Computed values

| compound | space group | case | functional | remark | result |
|---|---|---|---|---|---|
| SnZnS2 | P4mm | at 2 GPa | r²SCAN+rVV10 | - | volume 21.9 Å³ per atom |
| rhombohedral Mg2O6SiZr | #146 | - | r²SCAN | doubtful | hole mass (harmonic mean over directions) 2.610 m_e |